Computed values

compound; system; method; remark; result
bond cleavage in gaseous NiBr2⁻ yielding NiBr⁻ and a neutral Br atom; -; ωB97M-V//ωB97X-D3(BJ); "not checked against measurements; a ground state's spin is unsure"; dissociation energy at 0 K 4.80 eV
Ge–Si bond cleavage in GeH2(SiH3)-SiH3 (SiGe cluster model) by OH⁻ and N(CH3)4⁺ in aqueous solution; 3 further explicit waters, etchant at 1 mol/L, its parts already together, direct path with no adduct; ωB97M-V/SMD//B3LYP-D4; "this method missed its lab check; the change with temperature is unreliable; ωB97M-V's barriers for Ge and SiGe are far above those from measured etch rates"; "Gibbs free energy barrier at 80 °C (largest rise from the reactants or any preceding minimum) 125.1 kJ mol⁻¹; decadic logarithm of the Eyring–Polanyi rate per bond in s⁻¹ at 80 °C with the pre-formed etchant complex at 1 mol dm⁻³ -5.6"
Si3N4 film on the Si(111) substrate; "Si atom (bonded to 1 H at 1.47 Å and 3 N at 1.69 to 1.79 Å; 1.7 Å from the defect's centre; 3.6 Å into the amorphous Si3N4 from the interface) at an N dangling bond (backed by three Si) (charge -1; 5.1 Å into the amorphous Si3N4 from the interface) in a stack"; HSE06 ΔSCF; "atoms' shifts narrowly missed their lab check; one small model of the interface; the frozen core made Si's shifts 12% too large in test molecules"; EB(Si 2p, with defect) − EB(Si 2p, same atom without defect) -1.11 eV
β-ZrF4(100) with one added ZrF4 unit; reaction ZrCl4* → ZrCl4(g) at the added Zr atom (originally bonded to 6 F), 1.54 nm² cell; RPBE//r2SCAN+rVV10; "not checked against measurements; a state may be metastable"; E_des of the etch product -0.26 eV
amorphous SiO2 with 4.1 OH per nm², carrying the product of O-H* + MoO2Br2 → O-MoO2Br* + HBr; reaction MoO2Br* + H2 → MoHO2* + HBr, 1.45 nm² cell, gas at 10 Pa; transition-state theory on HSE06-D3(BJ)//r2SCAN+rVV10; "not checked against measurements; one patch of a glass that a learned potential made; the reference surface relaxed to a lower form; the slab has a lower form"; "Arrhenius desorption energy E_des of the gaseous product, T = 250 °C 0.25 eV; log10 of the rate coefficient for desorption of the gaseous product in s⁻¹ at 250 °C 12.8"
breaking of the Ge-O bond of Ge(OH)3-OH with HCl as the aqueous etchant; 3 further explicit waters, etchant at 1 mol/L, its parts already together, associative path; B3LYP-D4/C-PCM; this method missed its lab check; ΔG at 25 °C from the lower to the upper of the two points defining the ωB97M-V barrier 21.2 kJ mol⁻¹
diffusion of the Al self-interstitial in bulk Al3Sc; -; DFT-PBEsol; the same calculation in r2SCAN missed its lab check; E_mig 0.04 eV
Cu monomer on Co(0001) with a quarter of the first-layer atoms replaced by Ge; -; r2SCAN+rVV10; "this method missed its lab check on metal adatoms; the added element's arrangement is assumed"; Ead, free-atom reference (negative for exothermic adsorption) -2.888 eV
Si(100)-(2×1), with one Cl on each dimer atom; "etch step (*Ge)2SiCl2 + Cl(g) → (*Ge)SiCl3 + *Ge• (Cl• breaking the Si-Ge back bond, from the Si side; once the site has reacted with 1 Cl2; Ge in place of two of the site's Si neighbours), 1.18 nm² cell"; r2SCAN+rVV10; "includes the strain of a crowded layer; the saddle may be that of another motion; without the halogen atom's spin-orbit coupling"; ZPE correction to the transition-state energy (vs. separated reactants) 0.01 eV
Si27C18O45H54 model of porous organosilicate glass (SiCOH) with two methyls for every three silicon atoms; reaction Si-O + HBr → Si-Br + H-O of one molecule with one Si-O bond, lowest found in a search over such bonds; r2SCAN on r2SCAN+rVV10 geometries; "barely checked against measurements; the glass is a bond-switching model; probably about 0.2 eV too low, to judge by coupled cluster on molecules"; transition-state energy relative to the gas-phase molecule and pristine glass 0.96 eV
gaseous SiEt⁻; triplet, anion of: ethylsilicon; B2GP-PLYP-D3(BJ)//ωB97X-D3(BJ); the singlet is spin-contaminated, so the true gap is probably about twice this; E(singlet) − E(triplet) 0.21 eV
gaseous Nb(SH)4; name: tetrakis(sulfanyl)niobium; ωB97M-V//ωB97X-D3(BJ); "not checked against measurements; spin-contaminated"; vertical electron affinity EA_v 1.63 eV